Computed values

compound	method	remark	adatom hop rate per path along the easy diffusion direction at 25 °C [s⁻¹]	adatom hop rate per path along the easy diffusion direction at 100 °C [s⁻¹]
single lead atom on the (111) face of palladium	transition-state theory on RPBE with PBEsol's prefactor	the same calculation in r2SCAN+rVV10 missed its lab check on barriers; the slab's magnetism may be an artefact	2.6e+10	5.6e+10